GeSi<sub>8</sub>Sn (R3m, no. 160), -0.75% biaxial strain in the (0001) plane; GFN1-xTB (tight binding); strain energy: 1.291 meV atom⁻¹; mean biaxial stress (tension positive): -1.127 GPa
beta-cristobalite SiO2 (I-42d), +1.5% biaxial strain in the (001) plane, other dimensions held; non-SCC DFTB (tight binding); strain energy: 0.964 meV atom⁻¹; mean biaxial stress (tension positive): 0.724 GPa